DFT results

| Formula | Symmetry | System | Theory | Remark | Surface energy per unit area [J/m²] |
|---|---|---|---|---|---|
| trigonal CsLiHgF6 | P312, #149 | (11-20) slab, d_slab = 8.2 Å | r²SCAN | doubtful: the cells may differ in a second way, such as a distortion that only some of them made, so their differences needn't come from the stated change | 0.16 |
| hexagonal Ru2CoCu | P-6m2, #187 | (11-20) slab, d_slab = 3.9 Å | PET-OMat-S (machine-learned potential) | - | 2.46 |
| orthorhombic Fe3Al2 | Fdd2, #43 | (010) slab, d_slab = 9.2 Å | HISS | doubtful: it includes the strain energy of another functional's geometry | 1.82 |
| tetragonal VCr2 | I4/mmm, #139 | (001) slab, d_slab = 4.3 Å | PBEsol+SOC | doubtful | 3.93 |
| tetragonal RuAl2 | I4/mmm, #139 | (001) slab, d_slab = 12.6 Å | LDA | doubtful: it includes the strain energy of another functional's geometry | 1.83 |
| monoclinic RbCl2F | Cm, #8 | (010) slab, d_slab = 6.9 Å | GAM | doubtful: it includes the strain energy of another functional's geometry | 0.14 |
| cubic YbPb3 | Pm-3m, #221 | (111) slab, d_slab = 8.3 Å | PET-OMat-S (machine-learned potential) | - | 0.33 |
| tetragonal HfGaAl | P4/nmm, #129 | (100) slab, d_slab = 5.8 Å | r²SCAN | - | 1.80 |
| tetragonal Ru4GeSi3 | P4/mmm, #123 | (110) slab, d_slab = 6.2 Å | PBEsol | - | 1.87 |
| In2SnSe | I-42d | (110) surface, 4.5 Å film | LDA | doubtful: it includes the strain energy of another functional's geometry | 0.39 |
| monoclinic Cu2ZrS3 | C2/m, #12 | (100) slab, d_slab = 9.1 Å | HSE06 | - | 0.25 |
| orthorhombic Cd2Zn3S4Se | Imm2, #44 | (100) slab, d_slab = 7.9 Å | r²SCAN+SOC | doubtful: it includes the strain energy of another functional's geometry | 0.45 |
| hexagonal Sc3RhNi2Sn3 | P-62m, #189 | (10-10) slab, d_slab = 6.3 Å | BEEF-vdW | doubtful: it includes the strain energy of another functional's geometry | 1.43 |
| tetragonal Ba2Zn | I4/mcm, #140 | (101) slab, d_slab = 11.0 Å | PBEsol | - | 0.42 |
| orthorhombic Pd3Au4 | Immm, #71 | (010) slab, d_slab = 7.9 Å | r²SCAN | - | 1.47 |
| hexagonal WMo2Ru3 | P-6m2, #187 | (11-20) slab, d_slab = 6.9 Å | PET-OMat-S (machine-learned potential) | - | 2.62 |